[r2SCAN+rVV10] La₄GeAsI₂ (space group P2/m): absorption of a small sphere in water (400 to 700 nm) = 13 μm²/μm³, absorption of a small sphere in water (700 to 1350 nm) = 17 μm²/μm³
[r²SCAN] intermetallic NbFeRhPt (space group Pmmm): absorption of a small sphere in water (400 to 700 nm) = 7.4 μm²/μm³, absorption of a small sphere in water (700 to 1350 nm) = 2.2 μm²/μm³
[r²SCAN] ErNi₂B₂ (erbium nickel boride) (space group C2/c): absorption of a small sphere in water (400 to 700 nm) = 19 μm²/μm³, absorption of a small sphere in water (700 to 1350 nm) = 6.1 μm²/μm³
[r²SCAN] MnNi5Si (space group P4/mmm): absorption of a small sphere in water (400 to 700 nm) = 14 μm²/μm³, absorption of a small sphere in water (700 to 1350 nm) = 4.6 μm²/μm³
[r²SCAN] intermetallic Ti₆RhSn₂ (space group P6̄2m): absorption of a small sphere in water (400 to 700 nm) = 14 μm²/μm³, absorption of a small sphere in water (700 to 1350 nm) = 4.9 μm²/μm³
[r²SCAN] NdNi₂Sb₂ (neodymium nickel antimonide) (space group I4/mmm): absorption of a small sphere in water (400 to 700 nm) = 19 μm²/μm³, absorption of a small sphere in water (700 to 1350 nm) = 6.0 μm²/μm³
[r2SCAN+rVV10] Ca₂SbS (space group R3̄m): absorption of a small sphere in water (400 to 700 nm) = 25 μm²/μm³, absorption of a small sphere in water (700 to 1350 nm) = 8.7 μm²/μm³
[r²SCAN] intermetallic Mg₂AgSn (space group P4/mmm): absorption of a small sphere in water (400 to 700 nm) = 13 μm²/μm³, absorption of a small sphere in water (700 to 1350 nm) = 1.4 μm²/μm³
[r²SCAN] intermetallic Ba₂Au₆ZnAl (space group R3̄m): absorption of a small sphere in water (400 to 700 nm) = 25 μm²/μm³, absorption of a small sphere in water (700 to 1350 nm) = 5.7 μm²/μm³
[r²SCAN] SrCuSi₂ (strontium copper silicide) (space group P2₁/m): absorption of a small sphere in water (400 to 700 nm) = 15 μm²/μm³, absorption of a small sphere in water (700 to 1350 nm) = 6.9 μm²/μm³
[r²SCAN] intermetallic ScNi₄Sn (space group F4̄3m): absorption of a small sphere in water (400 to 700 nm) = 13 μm²/μm³, absorption of a small sphere in water (700 to 1350 nm) = 5.9 μm²/μm³
[r²SCAN] intermetallic ZrZnAl₄ (space group Cmmm): absorption of a small sphere in water (400 to 700 nm) = 7.9 μm²/μm³, absorption of a small sphere in water (700 to 1350 nm) = 3.0 μm²/μm³